When Ir substituting for Ag (site 2 of 2) in 4H-Ag in P63/mmc (1 in 36) is calculated with DFT-r2SCAN, the a is 2.905 Å, the cell length c is 9.412 Å, the average distance from the impurity site to the 12 nearest atoms is 2.870 Å and the relative change in volume per atom is -0.699 %.
When sodium substituting for lithium (site 2 of 2) in rhombohedral Li₂CaPbCl₆ in R3 (1 in 8) is calculated with DFT-r2SCAN, the a is 6.833 Å, the cell length c is 18.25 Å, the average distance from the impurity site to the 6 nearest atoms is 2.744 Å and the relative change in volume per atom is 1.950 %.
When Mg2ScAu4Al in R-3m is calculated with DFT-r2SCAN, the a is 4.597 Å and the cell length c is 23.01 Å.
When LiAlSe2 in I-42d is calculated with DFT-r2SCAN, the a is 5.870 Å and the cell length c is 10.74 Å.